DFT results

GGA-PBEsol gives L12 AuPd3 [Pm-3m, #221] a lowest optical phonon frequency at Γ (imaginary shown as negative) of 129.1 1/cm.

PET-OMAD-S (machine-learned potential) predicts that Ti2SiGe [P2/m, #10] (+3% equibiaxial strain in (001)) has a lowest optical phonon frequency at Γ (imaginary shown as negative) of 86.80 1/cm.

GGA-PBE predicts that 3C-SiC [F-43m, #216] ([001] axis strained by -1.5%, remaining dimensions unchanged) has a lowest optical phonon frequency at Γ (imaginary shown as negative) of 786.2 1/cm.

PET-OMAD-S (machine-learned potential) predicts that MgPb2S3 [Pmn2_1, #31] has a lowest optical phonon frequency at Γ (imaginary shown as negative) of 23.35 1/cm.